Relaxed structures from a DFT study of the gas-phase oxidative addition RhCl(PF3) + CH3OH → RhH(CH3O)Cl(PF3)

They can include metastable forms and fragments. Learned potentials proposed many of the starting structures.

A free molecule (1 C, 1 Cl, 3 F, 4 H, 1 O, 1 P and 1 Rh atoms, singlet), relaxed in ωB97X-D3(BJ):
12
pbc="F F F"
Rh 0.892 -0.332 0.857
C -0.435 -1.592 -1.514
H -1.266 -2.04 -0.939
H -0.798 -0.658 -1.983
H -0.162 -2.292 -2.323
O 0.7 -1.361 -0.72
Cl 1.737 0.492 2.846
F -0.757 2.154 1.765
P 0.153 1.592 0.661
F -0.752 1.85 -0.57
F 1.163 2.742 0.486
H -0.476 -0.555 1.435

The reactants' complex (1 C, 1 Cl, 3 F, 4 H, 1 O, 1 P and 1 Rh atoms, triplet), relaxed in ωB97X-D3(BJ):
12
pbc="F F F"
Rh -1.554 -0.232 -0.355
Cl -2.788 -0.563 1.598
F -0.603 1.271 -3.077
P -0.427 -0.023 -2.22
F -0.582 -1.076 -3.363
F 1.135 -0.022 -2.13
C 1.142 -0.04 1.546
H 1.82 -0.003 0.682
H 1.664 0.366 2.428
H 0.857 -1.088 1.74
O 0 0.759 1.224
H -0.664 0.65 1.927
